Calculated properties

PBEsol on r2SCAN geometries predicts that Sb impurity in tetragonal niobium trialuminide (I4/mmm) (rich limits from the elemental reference phases or the onset of spontaneous vacancy formation, neglecting secondary compound phases) (remark: the same calculation in r2SCAN missed its lab check) has an equilibrium activation energy of diffusion by Al vacancies, from its most stable site (Nb-rich) of 2.02 eV and an equilibrium activation energy of diffusion by Al vacancies, from its most stable site (Al-rich) of 2.59 eV.